Computed values

| compound | symmetry | theory | bulk modulus K [GPa] |
|---|---|---|---|
| La2PdCuGe2 | P-6m2 | PBEsol | 88 |